Simulation summary

wurtzite gallium nitride, aluminum-lithium pair (Al<sub>Ga</sub>–Li<sub>Ga</sub>), charge -2, atom: Li with 4 N at 2.03 to 2.05 Å, part of the defect
functional: HSE06 ΔSCF on r2SCAN geometries
remark: such values missed their lab check, which had only other elements
Li 1s core-level shift with respect to Li_Ga in the -2 charge state: 0.09 eV

cubic magnesium oxide (MgO) (Fm-3m), lithium-hydrogen pair (Li<sub>Mg</sub>–H<sub>i</sub>), charge 0, atom: Li with 1 H at 1.74 Å and 5 O at 1.85 to 2.31 Å, part of the defect
functional: PBEsol ΔSCF on r2SCAN geometries
remark: such values missed their lab check, which had only other elements
Li 1s core-level shift with respect to Li_Mg in the -1 charge state: 0.55 eV